Q: What does DFT (r2SCAN) give for Ag4TlK3F16 (P422) (remark: the magnetic order is undecided)?
A: The largest atom-resolved magnetic moment is 0.25 Bohr magnetons, the spontaneous magnetization is 0.00 T, the absolute value of the spin polarization at E_F is 0.00 % and the ferromagnetic stabilization energy relative to the lowest competing magnetic order is -3 meV per magnetic atom.

Q: What does r2SCAN+rVV10 give for Au3V (P4/mmm)?
A: The largest atom-resolved magnetic moment is 1.97 Bohr magnetons, the spontaneous magnetization is 0.00 T, the absolute value of the spin polarization at E_F is 0.00 % and the ferromagnetic stabilization energy relative to the lowest competing magnetic order is -200.5 meV per magnetic atom.

Task: estimate the r2SCAN+rVV10 result for Fe2(S2)(SO4)2·22H2O (P-1).
Answer: largest atom-resolved magnetic moment 3.79 Bohr magnetons, spontaneous magnetization 0.00 T and ferromagnetic stabilization energy relative to the lowest competing magnetic order -67.6 meV per magnetic atom

Task: estimate the r2SCAN+rVV10 result for MoTe (P-1).
Answer: largest atom-resolved magnetic moment 0.57 Bohr magnetons, spontaneous magnetization 0.00 T, absolute value of the spin polarization at E_F 0.00 % and ferromagnetic stabilization energy relative to the lowest competing magnetic order -56 meV per magnetic atom

Task: estimate the DFT (r2SCAN) result for Nb2OsK3O9 (P6_3/mmc).
Answer: largest atom-resolved magnetic moment 1.03 Bohr magnetons, spontaneous magnetization 0.00 T and ferromagnetic stabilization energy relative to the lowest competing magnetic order -197 meV per magnetic atom

Task: estimate the DFT (r2SCAN) result for Fe4Mn4Ti3Zr (P-4m2).
Answer: largest atom-resolved magnetic moment 2.39 Bohr magnetons, spontaneous magnetization 0.88 T and absolute value of the spin polarization at E_F 57 %

Q: What does r2SCAN+rVV10 give for Fe2SiO3Se (I4/mmm)?
A: The largest atom-resolved magnetic moment is 3.23 Bohr magnetons, the spontaneous magnetization is 0.00 T and the ferromagnetic stabilization energy relative to the lowest competing magnetic order is -103 meV per magnetic atom.

Q: What does HSEsol give for Cu15O20As2 (P-1)?
A: The largest atom-resolved magnetic moment is 0.77 Bohr magnetons and the spontaneous magnetization is 0.00 T.

Q: What does r2SCAN+U give for Fe3TiO6 (Cm) (remark: the magnetic order is undecided)?
A: The largest atom-resolved magnetic moment is 3.79 Bohr magnetons, the spontaneous magnetization is 0.07 T and the ferromagnetic stabilization energy relative to the lowest competing magnetic order is -184 meV per magnetic atom.

Q: What does DFT (r2SCAN) give for TiCuLi4Si2O9 (P4mm)?
A: The largest atom-resolved magnetic moment is 0.66 Bohr magnetons, the spontaneous magnetization is 0.00 T and the ferromagnetic stabilization energy relative to the lowest competing magnetic order is -32.2 meV per magnetic atom.

Q: What does DFT (r2SCAN) give for Bi3RhZrIr3O14 (C2/m) (remark: the magnetic order is undecided)?
A: The largest atom-resolved magnetic moment is 0.07 Bohr magnetons, the spontaneous magnetization is 0.02 T, the absolute value of the spin polarization at E_F is 9 % and the ferromagnetic stabilization energy relative to the lowest competing magnetic order is 1 meV per magnetic atom.

Q: What does DFT (r2SCAN) give for Sn2FeZr (Pbam)?
A: The largest atom-resolved magnetic moment is 2.77 Bohr magnetons, the spontaneous magnetization is 0.00 T, the absolute value of the spin polarization at E_F is 0.00 % and the ferromagnetic stabilization energy relative to the lowest competing magnetic order is -24 meV per magnetic atom.